{"compound": "Ti5TaIn4", "space_group": "P4/mmm", "method": "HSE06", "DOS near EF (about ±0.2 eV) [states/eV per atom]": 0.497}
{"compound": "Al6 As5 Sb1", "space_group": "No. 146", "method": "HSE12s", "calculated largest Eg near the Fermi energy [eV]": 2.131, "calculated E_LUMO − E_HOMO [eV]": 2.131}
{"compound": "Ru2 V5", "space_group": "No. 12", "system": "(1 0 0) surface, 4.6-Å-thick slab", "method": "BEEF-vdW", "DOS near EF (about ±0.2 eV) [states/eV per atom]": 1.561}
{"compound": "Co1 Ni7", "space_group": "No. 225", "system": "neutral B interstitial, 32-atom supercell", "method": "GAM", "DOS near EF (about ±0.4 eV) [states/eV per atom]": 1.350, "spin polarization P close to the Fermi level [%]": -76.32, "total spin moment per cell [Bohr magnetons]": 23.67, "largest on-site spin moment [Bohr magnetons]": 1.896}
{"compound": "Zr2Pd4ZnAl", "space_group": "P-3m1", "system": "Co substituting for Pd (next to 4 Pd, 3 Zn and 4 Zr), 1 in 16", "method": "r2SCAN+rVV10", "DOS near EF (about ±0.4 eV) [states/eV per atom]": 0.543}
{"compound": "C4 Hf1 Mo1 Ta2", "space_group": "No. 12", "system": "(0 1 0) surface, 7.9-Å-thick slab", "method": "PET-OMAD-S (machine-learned potential)", "surface formation energy [J/m²]": 3.3}
{"compound": "Zr5TiN6", "space_group": "P-3m1", "system": "neutral N interstitial, 36-atom cell, from the pure elements", "method": "PET-OMAD-S (machine-learned potential)", "defect formation enthalpy ΔHf [eV]": 3.2}
{"compound": "Ca1 In3 Mg1 Sr3", "space_group": "No. 160", "method": "PBEsol", "formation energy per atom [eV/atom]": -0.4}
{"compound": "Mo7 N8 Ta1", "space_group": "No. 8", "system": "neutral vacant Mo site (site 1 of 5), 32-atom host supercell, chemical potentials taken from the elemental phases", "method": "MACE-MPA-0 (machine-learned potential)", "remark": "doubtful", "defect formation enthalpy ΔHf [eV]": 0.9}
{"compound": "Al5 W1", "space_group": "No. 182", "system": "Y on the W site, 1 in every 8 substituted", "method": "HSE06", "remark": "doubtful", "energy of substitution [eV]": 1.4}
{"compound": "Mg1 S2 Te1 Zn2", "space_group": "No. 156", "system": "neutral antisite Mg on the Zn sublattice (next to 1 S and 3 Te), 54-atom supercell", "method": "PBEsol", "calculated largest Eg near the Fermi energy [eV]": 0.469, "calculated E_LUMO − E_HOMO [eV]": 0.469}
{"compound": "Pt1 Se8 Sn1 Zr2", "space_group": "No. 156", "system": "neutral antisite Pt on the Zr sublattice (site 1 of 2), 36-atom host supercell, chemical potentials taken from the elemental phases", "method": "PET-OMat-S (machine-learned potential)", "remark": "doubtful: it includes the strain energy of another functional's geometry", "defect formation enthalpy ΔHf [eV]": 3.6}
{"compound": "Cu5 Ta1", "space_group": "No. 123", "system": "(1 1 0) surface, 3.8-Å-thick slab", "method": "r2SCAN+D3(BJ)-ATM+SOC", "E_vac − EF [eV]": 4.4}
{"compound": "K2Bi8Se13", "space_group": "P-1", "system": "Sb substituting for Bi (site 2 of 4), 1 in 16", "method": "HSE06", "cell length a [Å]": 4.180, "unit-cell parameter b [Å]": 12.31, "length of lattice vector c [Å]": 13.90, "avg. dopant–NN distance (6 neighbors) [Å]": 2.918, "ΔV/V (per-atom volumes) [%]": -0.089}
{"compound": "C1 Ga1 Mn1 V1", "space_group": "No. 164", "system": "neutral N interstitial, 32-atom host supercell, chemical potentials taken from the elemental phases", "method": "r²SCAN", "defect formation enthalpy ΔHf [eV]": 1.5}
{"compound": "CaIrO4", "space_group": "P21/c", "system": "Pt substituting for Ir, 1 in 4", "method": "BEEF-vdW", "DOS near EF (about ±0.4 eV) [states/eV per atom]": 0.646, "spin polarization P close to the Fermi level [%]": 14.19, "total spin moment per cell [Bohr magnetons]": 3.498, "largest on-site spin moment [Bohr magnetons]": 0.901}